Simulation summary

ferroelectric Pca2_1 HfO$_2$(001) film sandwiched between C-terminated TiC(111) electrodes under short-circuit conditions, 8 cation planes thick, rock-salt TiC strained to fit the film, single domain, polarization counted from cubic fluorite, at the interface that the polarization points toward by r2SCAN+rVV10 (remark: not checked against measurements; an electrode reconstructed; an interface reacted; the film reconstructed here) -> area-normalised count of contacts from film hafnium to electrode titanium 21.7 per nm², shortest Hf(film)–Ti(electrode) distance 3.14 Å, mean interfacial bond length between film Hf and electrode Ti 3.49 Å